DFT results

Compound & Space group & System & Method & Remark & Result \\
\hline
Ta2Ti3Mn & R-3m & - & r²SCAN & - & formation energy from the elements 0.00 eV per atom \\
C15 TiCo2 & Fd-3m & - & WC & without LO-TO splitting & highest optical phonon frequency at Γ 380 cm^-1 \\
ScRhCuSi2 & F222 & - & PET-MAD-S 1.6 (machine-learned potential) & - & V/N 14.9 Å3/atom \\
Sc3N2 & P-3m1 & (0001) biaxial strain, ε = +0.5% & PBEsol & - & D(E) averaged from about 0.2 eV below to about 0.2 eV above E_F 0.307 states/eV per atom; E_strained − E_unstrained 0.780 meV/atom; mean biaxial stress (tension positive) 1.778 GPa \\
LaGaSi & P-6m2 & - & r2SCAN-L & - & D(E) averaged from about 0.2 eV below to about 0.2 eV above E_F 0.310 states/eV per atom; ⟨v_F⟩ 4.505 10⁵ m/s \\
1T-PdSe2 & - & +0.75% shear deformation between [0001] and [1-100] & LDA & - & lowest q = 0 optical phonon frequency ν_opt (minus sign if imaginary) 116.1 cm^-1 \\
W3MoS4O4 & Pm & -3% strain applied along the [100] axis & r2SCAN+D3(BJ) & - & lowest q = 0 optical phonon frequency ν_opt (minus sign if imaginary) 16.59 cm^-1 \\
Sc4Zn3Si & R-3m & - & PBEsol & - & lowest q = 0 optical phonon frequency ν_opt (minus sign if imaginary) 94.90 cm^-1; ab-plane electron-phonon resistivity at 300 K 39.00 μΩ-cm; phonon-limited resistivity along the c axis at 300 K 44.12 μΩ-cm; EPC constant λ 0.215; average distance an electron travels between collisions at 300 K 5.530 nm \\
K5H4I & Immm & - & r²SCAN & - & ρ 1.892 g/cm³; mean nearest-neighbour distance 2.856 Å; a 4.191 Å; lattice parameter b 6.436 Å; length of lattice vector c 21.24 Å; avg. NN distance at the I site (6 neighbors) 3.336 Å \\
Cd2HgZnS4 & R3m & +3% uniaxial strain along [1-100], other dimensions held & Stillinger-Weber (force field) & without LO-TO splitting & highest optical phonon frequency at Γ 429 cm^-1 \\
LaZnInGa2 & Imm2 & on the lattice of LaAuInGa2 & r²SCAN & - & EPC constant λ 0.293; average distance an electron travels between collisions at 300 K 10.29 nm \\
ZrAuGa & F-43m & - & LDA & - & formation energy from the elements -0.65 eV per atom \\